DFT results

According to r2SCAN, ScHfN [#156] has an unscreened Drude plasma frequency ħω_p of 3.26 eV, a lowest principal unscreened plasma frequency of 2.37 eV, a lowest plasmon energy of 14.11 eV, an α$_s$ (opaque sample) of 54 %, a luminous transmittance of a 10 nm thick film of 39 % and an energy width ΔE of the hyperbolic window of 0.00 eV.
At the r2SCAN level, CaAgGa [Pnma] shows an unscreened Drude plasma frequency ħω_p of 4.08 eV, a lowest principal unscreened plasma frequency of 3.38 eV, a lowest plasmon energy of 11.93 eV, a plasmonic figure of merit −ε′/ε″ at 633 nm of 0.24, an α$_s$ (opaque sample) of 36 % and a luminous transmittance of a 10 nm thick film of 25 %.
According to r2SCAN, Mg$_3$Rh$_3$Sb [#166] has an unscreened Drude plasma frequency ħω_p of 3.32 eV, a lowest plasmon energy of 16.43 eV, a plasmonic figure of merit −ε′/ε″ at 633 nm of 0.09, an α$_s$ (opaque sample) of 42 %, a luminous transmittance of a 10 nm thick film of 23 % and an energy width ΔE of the hyperbolic window of 0.00 eV.
At the r2SCAN level, LaZr2Pd9 [P4/mmm] shows an unscreened Drude plasma frequency ħω_p of 3.31 eV, a lowest principal unscreened plasma frequency of 3.11 eV, a lowest plasmon energy of 9.69 eV, an α$_s$ (opaque sample) of 47 %, a luminous transmittance of a 10 nm thick film of 10 % and an energy width ΔE of the hyperbolic window of 0.00 eV.
At the r2SCAN level, MgCu9Sb2 [R-3m] shows an unscreened Drude plasma frequency ħω_p of 4.27 eV, a lowest principal unscreened plasma frequency of 3.93 eV, a lowest plasmon energy of 13.80 eV, a plasmonic figure of merit −ε′/ε″ at 633 nm of 0.87, an α$_s$ (opaque sample) of 27 % and a luminous transmittance of a 10 nm thick film of 23 %.
At the r2SCAN level, Ti6CN3 [P21/m] shows an unscreened Drude plasma frequency ħω_p of 2.33 eV, a lowest principal unscreened plasma frequency of 1.85 eV, a lowest plasmon energy of 14.22 eV, an α$_s$ (opaque sample) of 45 %, a luminous transmittance of a 10 nm thick film of 26 % and an energy width ΔE of the hyperbolic window of 0.00 eV.
At the r2SCAN level, Sc2CrC3 [Pbam] shows an unscreened Drude plasma frequency ħω_p of 2.71 eV, a lowest principal unscreened plasma frequency of 1.78 eV, a lowest plasmon energy of 14.94 eV, an α$_s$ (opaque sample) of 52 %, a luminous transmittance of a 10 nm thick film of 39 % and an energy width ΔE of the hyperbolic window of 0.00 eV.
At the r2SCAN level, MgZrCo$_2$ [#123] shows an unscreened Drude plasma frequency ħω_p of 3.69 eV, a lowest principal unscreened plasma frequency of 2.69 eV, a lowest plasmon energy of 13.91 eV, an α$_s$ (opaque sample) of 46 %, a luminous transmittance of a 10 nm thick film of 19 % and an energy width ΔE of the hyperbolic window of 0.16 eV.
At the r2SCAN level, Sr$_3$Pd$_3$Zn$_8$ [#71] shows an unscreened Drude plasma frequency ħω_p of 4.62 eV, a lowest principal unscreened plasma frequency of 3.55 eV, a lowest plasmon energy of 10.84 eV, a plasmonic figure of merit −ε′/ε″ at 633 nm of 0.70, an α$_s$ (opaque sample) of 31 % and a luminous transmittance of a 10 nm thick film of 33 %.
At the r2SCAN level, Y$_3$RhPd$_2$Sn$_3$ [#189] shows an unscreened Drude plasma frequency ħω_p of 3.22 eV, a lowest principal unscreened plasma frequency of 2.17 eV, a lowest plasmon energy of 14.41 eV, an α$_s$ (opaque sample) of 50 %, a luminous transmittance of a 10 nm thick film of 26 % and an energy width ΔE of the hyperbolic window of 0.14 eV.
At the r2SCAN level, LaRu$_2$Ga$_2$ [#139] shows an unscreened Drude plasma frequency ħω_p of 3.62 eV, a lowest principal unscreened plasma frequency of 2.89 eV, a lowest plasmon energy of 14.16 eV, a plasmonic figure of merit −ε′/ε″ at 633 nm of 0.08, an α$_s$ (opaque sample) of 38 % and a luminous transmittance of a 10 nm thick film of 17 %.
According to r2SCAN, CaPtGaSn [#36] has an unscreened Drude plasma frequency ħω_p of 4.49 eV, a lowest principal unscreened plasma frequency of 3.95 eV, a lowest plasmon energy of 13.51 eV, a plasmonic figure of merit −ε′/ε″ at 633 nm of 0.09, an α$_s$ (opaque sample) of 43 % and a luminous transmittance of a 10 nm thick film of 31 %.
At the r2SCAN level, ZrBeHg [#63] shows an unscreened Drude plasma frequency ħω_p of 3.41 eV, a lowest principal unscreened plasma frequency of 2.08 eV, a lowest plasmon energy of 7.09 eV, an α$_s$ (opaque sample) of 39 %, a luminous transmittance of a 10 nm thick film of 10 % and an energy width ΔE of the hyperbolic window of 0.00 eV.
According to r2SCAN, YRh$_2$Pt$_3$ [#65] has an unscreened Drude plasma frequency ħω_p of 5.16 eV, a lowest principal unscreened plasma frequency of 4.54 eV, a lowest plasmon energy of 21.69 eV, a plasmonic figure of merit −ε′/ε″ at 633 nm of 0.58, an α$_s$ (opaque sample) of 30 % and a luminous transmittance of a 10 nm thick film of 22 %.
At the r2SCAN level, SrRuSn$_4$ [#140] shows an unscreened Drude plasma frequency ħω_p of 2.23 eV, a lowest principal unscreened plasma frequency of 1.72 eV, a lowest plasmon energy of 13.57 eV, an α$_s$ (opaque sample) of 52 %, a luminous transmittance of a 10 nm thick film of 37 % and an energy width ΔE of the hyperbolic window of 0.10 eV.
According to r2SCAN+U, cubic PbVO$_3$ [#221] has an unscreened Drude plasma frequency ħω_p of 3.16 eV, a lowest plasmon energy of 1.17 eV, a photon-energy span of the clear window above the plasmon of 0.68 eV, an α$_s$ (opaque sample) of 69 %, a luminous transmittance of a 10 nm thick film of 68 % and an average interband ε₂ between 800 and 2500 nm of 0.68.
According to r2SCAN, Hf$_3$Ti$_4$As$_4$ [#71] has an unscreened Drude plasma frequency ħω_p of 2.97 eV, a lowest principal unscreened plasma frequency of 2.64 eV, a lowest plasmon energy of 19.37 eV, an α$_s$ (opaque sample) of 47 %, a luminous transmittance of a 10 nm thick film of 23 % and an energy width ΔE of the hyperbolic window of 0.00 eV.
According to r2SCAN, Y$_4$RhSb [#11] has an unscreened Drude plasma frequency ħω_p of 1.83 eV, a lowest principal unscreened plasma frequency of 1.46 eV, a lowest plasmon energy of 13.26 eV, an α$_s$ (opaque sample) of 50 %, a luminous transmittance of a 10 nm thick film of 35 % and an energy width ΔE of the hyperbolic window of 0.00 eV.
According to r2SCAN, Hf5Ir6Zn [Immm] has an unscreened Drude plasma frequency ħω_p of 4.61 eV, a lowest principal unscreened plasma frequency of 2.44 eV, a lowest plasmon energy of 18.78 eV, an α$_s$ (opaque sample) of 44 %, a luminous transmittance of a 10 nm thick film of 23 % and an energy width ΔE of the hyperbolic window of 0.08 eV.
At the r2SCAN+rVV10 level, Cs$_2$CuAmCl$_6$ [#225] shows an unscreened Drude plasma frequency ħω_p of 0.93 eV, a lowest plasmon energy of 0.91 eV, a photon-energy span of the clear window above the plasmon of 3.07 eV, an α$_s$ (opaque sample) of 89 %, a luminous transmittance of a 10 nm thick film of 98 % and an average interband ε₂ between 800 and 2500 nm of 1.6.
At the r2SCAN level, Hf$_6$PtAu [#200] shows an unscreened Drude plasma frequency ħω_p of 3.73 eV, a lowest plasmon energy of 15.94 eV, a plasmonic figure of merit −ε′/ε″ at 633 nm of 0.19, an α$_s$ (opaque sample) of 36 %, a luminous transmittance of a 10 nm thick film of 16 % and an average interband ε₂ between 800 and 2500 nm of 38.
According to r2SCAN, YMgCuGa [#216] has an unscreened Drude plasma frequency ħω_p of 5.43 eV, a lowest plasmon energy of 12.99 eV, an α$_s$ (opaque sample) of 43 %, a luminous transmittance of a 10 nm thick film of 28 % and an average interband ε₂ between 800 and 2500 nm of 20.
At the r2SCAN level, NbGaSb [#129] shows an unscreened Drude plasma frequency ħω_p of 3.80 eV, a lowest principal unscreened plasma frequency of 2.14 eV, a lowest plasmon energy of 17.55 eV, an α$_s$ (opaque sample) of 52 %, a luminous transmittance of a 10 nm thick film of 31 % and an energy width ΔE of the hyperbolic window of 0.00 eV.
At the r2SCAN level, TiTa$_2$Ir$_9$ [#123] shows an unscreened Drude plasma frequency ħω_p of 5.26 eV, a lowest principal unscreened plasma frequency of 5.06 eV, a lowest plasmon energy of 14.04 eV, an α$_s$ (opaque sample) of 41 %, a luminous transmittance of a 10 nm thick film of 10 % and an energy width ΔE of the hyperbolic window of 0.00 eV.